Calculations on a (010)-oriented surface of MoP2 [Cmc21] (16.7 Å thick film) with PBEsol yield a mean nearest-neighbour distance of 2.265 Å, a slab thickness d between the centres of the outermost atoms of 15.65 Å and a shortest interatomic contact of 2.149 Å.

Calculations on a (111)-oriented surface of NiAg3 [Pm-3m] (6.8 Å thick film) with EAM (force field) yield a specific surface energy of 1.01 J m-2.